Task: estimate the r2SCAN's bands fitted to HSE06's (with spin-orbit coupling) result for LaY3Se6 (space group P21/m, monoclinic).
Answer: HSE06 band gap of the underlying bands, including spin–orbit coupling 1.35 eV

Task: estimate the r2SCAN's bands fitted to HSE06's (with spin-orbit coupling) result for LaY3S6 (space group P21/m).
Answer: HSE06 band gap of the underlying bands, including spin–orbit coupling 1.84 eV

Q: What does r2SCAN's bands fitted to HSE06's (with spin-orbit coupling) give for InSbSe3 (space group P21/m)?
A: The HSE06 band gap of the underlying bands, including spin–orbit coupling is 0.84 eV.

Task: estimate the r2SCAN's bands fitted to HSE06's (with spin-orbit coupling) result for Rb5AgI4 (space group I4/mmm, tetragonal).
Answer: HSE06 band gap of the underlying bands, including spin–orbit coupling 2.19 eV

Q: What does r2SCAN's bands fitted to HSE06's (with spin-orbit coupling) give for cubic hafnium tungstate?
A: The HSE06 band gap of the underlying bands, including spin–orbit coupling is 5.46 eV.

Task: estimate the r2SCAN's bands fitted to HSE06's (with spin-orbit coupling) result for PbLa2Te4 (space group C2/m, monoclinic).
Answer: HSE06 band gap of the underlying bands, including spin–orbit coupling 1.20 eV

Task: estimate the r2SCAN's bands fitted to HSE06's (with spin-orbit coupling) result for BeCdGe2P4 (space group I-4, tetragonal).
Answer: HSE06 band gap of the underlying bands, including spin–orbit coupling 1.69 eV

Task: estimate the r2SCAN's bands fitted to HSE06's (with spin-orbit coupling) result for BiSb3Te6 (space group R3m, rhombohedral) (temperature: 600, bands: hse06, carriers: electrons, doping: 19).
Answer: HSE06 band gap of the underlying bands, including spin–orbit coupling 0.12 eV

Task: estimate the r2SCAN's bands fitted to HSE06's (with spin-orbit coupling) result for In4AsP3 (space group Amm2, orthorhombic).
Answer: HSE06 band gap of the underlying bands, including spin–orbit coupling 1.06 eV

Q: What does r2SCAN's bands fitted to HSE06's (with spin-orbit coupling) give for SnGeTe2 (space group R3m)?
A: The HSE06 band gap of the underlying bands, including spin–orbit coupling is 0.40 eV.

Q: What does r2SCAN's bands fitted to HSE06's (with spin-orbit coupling) give for MgZn4Te5 (space group P3m1, trigonal)?
A: The HSE06 band gap of the underlying bands, including spin–orbit coupling is 1.99 eV.

Q: What does r2SCAN's bands fitted to HSE06's (with spin-orbit coupling) give for Ag2ZnSiTe4 (space group I-4, tetragonal) (temperature: 600, bands: hse06, carriers: holes, doping: 19)?
A: The HSE06 band gap of the underlying bands, including spin–orbit coupling is 1.38 eV.

Q: What does r2SCAN's bands fitted to HSE06's (with spin-orbit coupling) give for Cu2CdSiSe4 (space group I-42m) (temperature: 600, bands: hse06, carriers: electrons, doping: 19)?
A: The HSE06 band gap of the underlying bands, including spin–orbit coupling is 1.48 eV.

Q: What does r2SCAN's bands fitted to HSE06's (with spin-orbit coupling) give for BiRhTe (space group P213)?
A: The HSE06 band gap of the underlying bands, including spin–orbit coupling is 0.28 eV.

Q: What does r2SCAN's bands fitted to HSE06's (with spin-orbit coupling) give for K2CuNbS4 (space group Fddd, orthorhombic)?
A: The HSE06 band gap of the underlying bands, including spin–orbit coupling is 2.98 eV.

Q: What does r2SCAN's bands fitted to HSE06's (with spin-orbit coupling) give for Ag2InAlSe4 (space group I-4, tetragonal)?
A: The HSE06 band gap of the underlying bands, including spin–orbit coupling is 1.57 eV.

Task: estimate the r2SCAN's bands fitted to HSE06's (with spin-orbit coupling) result for MgSbO3 (space group R3, rhombohedral).
Answer: HSE06 band gap of the underlying bands, including spin–orbit coupling 3.02 eV

Q: What does r2SCAN's bands fitted to HSE06's (with spin-orbit coupling) give for magnesium indium oxide (MgIn2O4) (space group P4122, tetragonal) (temperature: 900, bands: hse06, carriers: electrons, doping: 19)?
A: The HSE06 band gap of the underlying bands, including spin–orbit coupling is 3.06 eV.

Q: What does r2SCAN's bands fitted to HSE06's (with spin-orbit coupling) give for wurtzite-stannite copper zinc germanium sulfide?
A: The HSE06 band gap of the underlying bands, including spin–orbit coupling is 1.76 eV.

Q: What does r2SCAN's bands fitted to HSE06's (with spin-orbit coupling) give for ZnBe3Te4 (space group P-43m)?
A: The HSE06 band gap of the underlying bands, including spin–orbit coupling is 2.38 eV.

Q: What does r2SCAN's bands fitted to HSE06's (with spin-orbit coupling) give for CdAl4Sb4S (space group R3m, rhombohedral)?
A: The HSE06 band gap of the underlying bands, including spin–orbit coupling is 1.14 eV.

Q: What does r2SCAN's bands fitted to HSE06's (with spin-orbit coupling) give for MgGa2SnN4 (space group Pc) (temperature: 900, bands: hse06, carriers: electrons, doping: 19)?
A: The HSE06 band gap of the underlying bands, including spin–orbit coupling is 2.59 eV.

Task: estimate the r2SCAN's bands fitted to HSE06's (with spin-orbit coupling) result for thorium oxytelluride (ThOTe) (space group P4/nmm, tetragonal).
Answer: HSE06 band gap of the underlying bands, including spin–orbit coupling 0.15 eV

Task: estimate the r2SCAN's bands fitted to HSE06's (with spin-orbit coupling) result for chalcopyrite silver gallium sulfide.
Answer: HSE06 band gap of the underlying bands, including spin–orbit coupling 2.23 eV